Crystal	Symmetry	Case	Functional	Theoretical band gap [eV]
MoAg	P21/m	-	PBEsol+DMFT	0.0
In4AlGaN6	Pm	-	PBEsol	0.2
YTiB4	Pmmm	SL with (m, n) = (1, 1)	HSEsol	0.0
TiIrRuGe	I-4m2	with the lattice vectors of TiIrCoGe	AM05	0.0